Simulation summary

Crystal	Case	Theory	Remark	Result
the reaction CH3NCH2* → CH3NCH* + H* on Mo(110)	-	rev-vdW-DF2	not checked against measurements	reaction energy for separately adsorbed reactants and products -0.65 eV
reaction Ru(chd)(CO)3* + O* → Ru(CO)3* + cyclo[CH(O)CH2CH2CHCHCH]* on Ru(10-15)	chd: 1,3-cyclohexadiene	rev-vdW-DF2	this method puts whole depositions too far uphill	reaction energy for separately adsorbed reactants and products -0.33 eV
clean Cu(111) surface	reaction Ru(EtCp)(dmpd) → Ru(EtCp)* + dmpd* (Ru(EtCp)(dmpd) = (2,4-dimethylpentadienyl)(ethylcyclopentadienyl)ruthenium), 0.88 nm² cell	RPBE//r2SCAN+rVV10	not checked against measurements	ΔE, separated reactants → adsorbed products, annealed surface 2.21 eV
the reaction C2H4* → CH2CH* + H* on Rh(211)	-	RPBE//rev-vdW-DF2	not checked against measurements	reaction energy for separately adsorbed reactants and products 0.04 eV
methylated amorphous SiO2 with 2.8 × 10¹⁴ Si-CH3/cm² and 1.4 × 10¹⁴ OH/cm² (SiOCH model)	reaction O-H* + AsH3 → O-AsH2* + H2, 1.45 nm² cell	HSE06-D3(BJ)//r2SCAN+rVV10	not checked against measurements; one patch of a glass that a learned potential made; the slab may have a lower form	ΔE, separated reactants → adsorbed products 0.25 eV; overall energy change of reaction from isolated reactants to isolated products 0.32 eV; ΔE_des (gaseous product) 0.07 eV
β-Si3N4(0001) with 6.0 OH/nm² and 6.0 NH/nm²	reaction O-H* + MoO2Cl2 → O-MoO2Cl* + HCl at a full inhibitor layer of bis(dimethylamino)dimethylsilane (bound by SiMe2(NMe2)2 + H* → SiC4H12N* + C2H7N; 2.0 per nm²), 1.50 nm² cell	rev-vdW-DF2//r2SCAN+rVV10	not checked against measurements; the slab has a lower form	ΔE, separated reactants → adsorbed products 0.50 eV; overall energy change of reaction from isolated reactants to isolated products 0.76 eV